Simulation summary

According to G0W0 from r2SCAN, ZnHgMg2Se4 (I-42m, no. 121) has a calculated direct–fundamental quasiparticle gap difference (G₀W₀, electron–hole interaction neglected) of 0.00 eV.
At the G0W0 from r2SCAN level, Mo3Zn2O8 (P63mc, no. 186) shows a calculated direct–fundamental quasiparticle gap difference (G₀W₀, electron–hole interaction neglected) of 0.03 eV.